BiRuTaO7 (space group C2) by r²SCAN+rVV10 => cell volume per atom 13.8 Å^3/atom
FePd2Au (space group P4/mmm) by r2SCAN => heat of formation -0.16 eV/atom
LiBeGe14Bi(311) surface (space group F-43m) by r2SCAN => surface energy σ 0.92 J/m2
Sc2Fe9Ga4Si2 (space group R-3m) by r2SCAN => net magnetic moment μ 0.43 μB per atom
CdSn2As2 (space group P4/mmm) by r²SCAN+rVV10 => cell volume per atom 24.8 Å^3/atom
CdIn2SnAs4 (space group I-4) by r²SCAN+rVV10 => density ρ 5.63 g/cc, formation energy with respect to competing phases 7 meV/atom, cohesive energy 3.06 eV/atom, electronic density of states at the Fermi level N(E_F) 0.00 per eV per atom
LiHgPb2 (space group P4/mmm) by r2SCAN => heat of formation -0.17 eV/atom
WNi3Cu2 (space group P2_1/m) by r2SCAN => density ρ 11.66 g/cc, formation energy with respect to competing phases 18 meV/atom, cohesive energy 4.98 eV/atom, electronic density of states at the Fermi level N(E_F) 0.54 per eV per atom
LuCr2Mo5O12 (space group R3) by r²SCAN+U => density ρ 6.80 g/cc
HgZnF4 (space group P2/c) by HSE06 => theoretical direct band gap 3.96 eV, theoretical E_g (with SOC) 3.71 eV
RbTiTe2(11-23) surface (space group R-3m) by r2SCAN (remark: perhaps lowered by a distortion) => surface energy σ 0.17 J/m2
AlRuO3 (space group C2/m) by r2SCAN => density ρ 5.55 g/cc, formation energy with respect to competing phases 168 meV/atom, cohesive energy 5.71 eV/atom